Calculated properties

Calculations on H interstitial in an amorphous In-Ga mixed oxide (In:Ga = 3:1 by moles of metal) (mean across sites, EF at CBM, reservoir ½H2) with r²SCAN (remark: a learned potential made the glass; not checked against measurements) yield a formation energy in charge state +1 of -1.08 eV.
Calculations on tetrakis(dimethylamido)hafnium adsorbed on a full inhibitor layer of (dimethylamino)trimethylsilane (bound by SiMe3(NMe2) + H* → SiC3H9* + C2H7N; 3.4 per nm²), less one molecule per cell, on a-InGaZnO4 (6.9 OH/nm²) (1.16 nm² of surface per supercell) with optB88-vdW//r2SCAN+rVV10 (remark: not checked against measurements; one patch of a glass that a learned potential made; the slab has a lower form) yield a molecular adsorption energy, E(surface + molecule) − E(surface) − E(molecule) of -1.07 eV.
Calculations on the aqueous cleavage of the Si-Si bond of SiH3-SiH3 (a cluster model of silicon) by F⁻ with NH4⁺ (associative route in 1 M pre-associated etchant with 3 extra explicit solvent waters) with ωB97M-V/SMD//B3LYP-D4 (remark: this method missed its lab check) yield an electronic energy of the product complex relative to the isolated reactants of -93.3 kJ mol⁻¹.
Calculations on a regular O atom near the interface of amorphous HfO2 on amorphous InGaZnO4 (0.8 Å into the amorphous HfO2 from interface 1, total charge +1, reaction: O-H → H on another O, sought towards the channel's middle) with HSE06 + transition-state theory with a kT/h prefactor (remark: one path at one site in one model; may include a change elsewhere in the stack; the products have a lower arrangement; not checked against measurements) yield a log10(k_reverse [s⁻¹]) at 125 °C, incl. ZPE of 6.9 and a log10(k_reverse [s⁻¹]) at 400 °C, incl. ZPE of 9.6.
With optB88-vdW//rev-vdW-DF2, we obtain for CH3CHCH(a) → CH3CCH(a) + H(a) on CoSi(100)-Co/Si (remark: the same calculation in rev-vdW-DF2 missed its lab check; a much lower path may exist) a forward barrier Ea,fwd, referenced to the adsorbed reactant of 1.50 eV.
With CCSD(T)//PBE0-D3(BJ), we obtain for the gas-phase reaction TeH(iPr) → TeH + iPr (remark: spin-orbit coupling is treated only roughly) a DH_298 (bond dissociation enthalpy) of 210.3 kJ mol⁻¹.
With RPBE, we obtain for diffusion of the Si self-interstitial along the (114)[1-10] symmetric tilt grain boundary in C11b WSi2 (remark: not checked against measurements; may depend on the cell's width) a migration barrier along [22-1] of 1.18 eV, a lowest-direction migration energy relative to bulk of -0.17 eV and a migration barrier in the easiest direction minus the bulk's, plus the segregation energy of -4.06 eV.
Calculations on the gas-phase reaction BiH2(SMe) → BiH2 + SMe with PBE0-D3(BJ) yield a d(Bi-S) to the leaving ligand in the reactant of 2.504 angstrom, a total WMBO to the leaving ligand of 0.96, a relaxed force constant (1/compliance constant) of the scissile bond of 167 N/m, a Bader fragment charge of the leaving ligand before dissociation of -0.36 e and an electronic dissociation energy with fragments kept at their geometries in the reactant of 230 kJ mol⁻¹.
Calculations on gaseous Ta(GeH3)Cl3 (name: trichloro(germyl)tantalum) with ωB97M-V//ωB97X-D3(BJ) (remark: not checked against measurements) yield an adiabatic ionisation energy of 7.17 eV.
Calculations on YCo2Si2 (I4/mmm) with r2SCAN + Boltzmann transport (remark: this method missed its lab check) yield an EMFP at 295 K, ∥ a (ρλ product / phonon-limited resistivity) of 11.2 nm, an electron mean free path λ along c at 295 K, from the ρλ product and the phonon-limited resistivity of 13.8 nm, an electron mean free path along [100], weighted by contribution to the current, at 295 K of 12.6 nm and a current-weighted electron mean free path along the c axis at 295 K of 14.4 nm.
With r²SCAN, we obtain for the point defect Sn_Ta in tantalum (Ta) (Im-3m, No. 229) a defect relaxation volume (216-site supercell) of 3.0 Å^3, a shortest defect–Ta distance of 2.95 angstrom and a Q_Bader(Sn), defect atom of -0.83 e.
Calculations on the reaction [C4H10O3P]H* + MoO2Cl2 → [C4H10O3P]MoO2Cl* + HCl at a full inhibitor layer of butylphosphonic acid (bound by BuPO3H2 + OH* → PC4H10O3* + H2O; 4.5 per nm²) on m-ZrO2(-111) hydroxylated with 4.5 bridging OH nm⁻² (surface cell area 1.33 nm², p = 10 Pa) with transition-state theory on ωB97M-V//r2SCAN+rVV10 (remark: not checked against measurements; a chelated product may be lower; an unconfirmed saddle; the reference layer relaxed to a lower form; the separated products may be too high; with estimated vibrations) yield a log10 of the net rate per site in s⁻¹ at 250 °C, ignoring competing reactions of -2.3, a log10 of the net rate per site in s⁻¹ at 400 °C, ignoring competing reactions of -1.8 and a log10 of the net rate per site in s⁻¹ at 550 °C, ignoring competing reactions of -1.5.